Calculated properties

We ran r2SCAN+rVV10//rev-vdW-DF2 on dissociation of adsorbed SiClCH3 into adsorbed SiCH3 and an adsorbed Cl atom on Si-terminated IrSi(011) (axes b < a < c) (remark: not checked against measurements) and found that its reaction energy for separately adsorbed reactants and products is -0.02 eV.
When surface-bound AlHBr2 on aluminum-terminated Al3Ti(110) is calculated with r2SCAN+rVV10//rev-vdW-DF2 (remark: the same calculation in rev-vdW-DF2 missed its lab check), the adsorption energy E_ads (negative = bound) is -2.28 eV and the energy of formation from Al(s), HBr(g) and H2(g) is -3.95 eV.
We ran r2SCAN+rVV10 on trichloro(cyclopentadienyl)hafnium adsorbed on a full inhibitor layer of bis(dimethylamino)dimethylsilane (bound by SiMe2(NMe2)2 → SiC4H12N* + C2H6N*; 1.3 per nm²) on clean (110) facet of W (cell footprint 1.48 nm²) and found that its closest Cl···H contact, Cl of the molecule to H of an inhibitor is 2.87 Å, its precursor Hf height above the top non-hydrogen atom of the undisturbed layer is 3.0 Å and its Bader charge of the adsorbate is 0.00 e.
When the elementary step AlCl4* + * → AlCl3* + Cl* on θ-CuAl2(001) with Al termination is calculated with harmonic transition-state theory on rev-vdW-DF2 (remark: this method missed its lab check on barriers), the lg(k_fwd/s⁻¹) at 200 °C is 10.7, the lg(k_fwd/s⁻¹) at 300 °C is 11.1, the lg(k_fwd/s⁻¹) at 400 °C is 11.3 and the 300 °C reverse rate constant per site at unit coverages, log10(k/s⁻¹) is 10.0.
We ran PBEsol ΔSCF on r2SCAN+rVV10 geometries on a C atom (bonded to 3 H and Si; C-Si 1.84 Å) of intact adsorbed SiMe2(NMe2)2 on dehydrated a-SiO2 surface carrying free OH groups (1.4 per nm²) alongside strained, exposed Si atoms (surface concentration Γ = 0.69 nm⁻²) (remark: not checked against measurements; one small patch, and a learned potential made the glass; the surface is metastable, as it has a lower form) and found that its C 1s XPS chemical shift vs. C bonded to 3 H and one Si in gas-phase BDMADMS is 0.60 eV.
When an O atom (bonded to 2 In, 1 Ga and 1 Zn; 2.27 Å from the defect) at an O vacancy (charge +2; the missing O was bonded to 2 In, 1 Ga and 1 Zn; nearest metals In at 2.0 Å, Zn at 2.1 Å, Ga at 2.3 Å, In at 2.8 Å and In at 2.8 Å) in amorphous InGaZnO4 (cooled at 3 K/ps) is calculated with r²SCAN (remark: such values missed their lab check; a learned potential made the glass; includes a lasting rearrangement of the glass), the ¹⁷O quadrupole coupling constant (C_Q) is -2.88 MHz and the electric field gradient asymmetry parameter is 0.44.
When the second transition state in the aqueous cleavage of the Si-N bond of SiH(NH2)2-NHSiH3 (a cluster model of hydrogen-rich nitride or polysilazane) by water (helped by H3PO4) (3 further explicit waters, etchant at 1 mol/L, associative path; at this point: 2 H transfers) is calculated with B3LYP-D4/C-PCM, the Si–N_LG distance (LG: leaving group) is 1.729 Å and the unsigned wavenumber of the imaginary mode is 770 cm-1.
We ran r2SCAN molecular dynamics on one impact of a neutral 35 eV Ar atom on bare Mo(110) (incident along the normal, on a line that passes 0.87 Å from Mo at the top and 0.84 Å from Mo 2.1 Å below the top, slab at 0 K, depths below the host's highest atom, negative above it) (remark: one trajectory, not a mean) and found that its kinetic energy of the target slab 1 fs into the simulation is 0.00 eV, its kinetic energy of the target slab 6 fs into the simulation is 0.00 eV, its kinetic energy of the target slab 11 fs into the simulation is 0.00 eV, its kinetic energy of the target slab 16 fs into the simulation is 0.00 eV, its kinetic energy of the target slab 21.3 fs into the simulation is 0.17 eV and its kinetic energy of the target slab 26.4 fs into the simulation is 4.45 eV.